Calculations on the reaction GeHF2Cl⁺(g) → GeF2Cl(g) + H⁺(g) with ωB97M-V//ωB97X-D3(BJ) (remark: not checked against measurements) yield a dissociation energy D_0 of 4.91 eV.
Calculations on the gas-phase dissociation BH2Ph⁻ → BH2 + Ph⁻ with ωB97M-V//ωB97X-D3(BJ) (remark: not checked against measurements) yield a dissociation energy D_0 of 4.52 eV.